First-principles data

At the DFT-r2SCAN level, Au3Mg2Sc (space group P-3m1, trigonal) shows a (ρλ)_max (worst transport axis) of 12.4 ×10⁻¹⁶ Ω m².

At the DFT-HSE06 level, C18H17NO4 (space group P2_1, monoclinic) shows a calculated band gap of 3.2 eV.

According to r2SCAN+rVV10, baylissite (K2Mg(CO3)2·4H2O) has an electron DOS mass m_de of 0.59 mₑ, an effective density of states in the conduction band at 300 K of 1.1e+19 cm^-3, a CB1–CB2 separation of 0.90 eV, a hole eff. mass of 43 mₑ, a m*_DOS,h of 27 mₑ and a N_V (300 K) of 3.4e+21 cm^-3.

According to r2SCAN+rVV10, ZnSr2SbAs (space group Cmc2_1, orthorhombic) has a band-gap shift per unit pressure of 40.2 meV/GPa, a calculated band gap volume deformation potential of -1.75 eV, a calculated direct band gap deformation potential ∂E_g,dir/∂ln V of -1.75 eV and a B of 43.6 GPa.

At the DFT-r2SCAN level, Zr2Rh (space group I4/mmm) shows an interband imaginary permittivity ε″ at 3 eV of 16 and an interband imaginary permittivity ε″ at 5 eV of 11.

According to DFT-HSE06, Bi2Po2Se (space group R-3m, rhombohedral) has a calculated E_g^dir of 0.25 eV and a calculated energy gap including spin-orbit interaction of 0.00 eV.

At the r2SCAN+U level, SrMgNiP2O8 (space group P-1, triclinic) shows a total magnetic moment per atom of 0.0 μB per atom.

According to DFT-r2SCAN, NbTi8 (space group I4/mmm, tetragonal) has a CIELAB lightness L* of 77, a colour parameter a* of 2, a colour coordinate b* of 1 and a C* (CIELAB color) of 3.

According to DFT-r2SCAN, recoil-free γ-ray resonance absorption by ruthenium-99 in Ir2RuZr3 (space group Cmmm, orthorhombic) has a Ru isomer shift relative to Ru metal of -0.09 mm/s, a Ru quadrupole coupling constant of 0.04 mm/s, a V_zz(Ru) of 0.52 ×10²¹ V/m² and a Ru quadrupolar asymmetry parameter η_Q of 0.63.

According to r2SCAN+U, Li6NiFeC2O14P2 (space group Pm, monoclinic) has a separation of the two highest valence bands in the VBM spin channel of 1.05 eV.

According to r2SCAN+rVV10, SiAsPo3 (space group R-3, rhombohedral) has a σ_abs/V for a small spherical nanoparticle in water at λ = 400–700 nm of 9.8 μm²/μm³ and a σ_abs/V for a small spherical nanoparticle in water at λ = 700–1350 nm of 2.4 μm²/μm³.

At the r2SCAN+rVV10 level, C13H14Cl2N4OZn (space group P2/c) shows a d_NN(N–H) of 1.02 Å, a d_NN(C–H) of 1.08 Å, a d_NN(C–O) of 1.25 Å, a d_NN(C–N) of 1.34 Å, a minimum C–C interatomic distance of 1.38 Å and a d_NN(Zn–N) of 2.04 Å.